Calculated properties

Task: estimate the r2SCAN result for HfNbC2 (No. 123).
Answer: E_form -0.86 eV per atom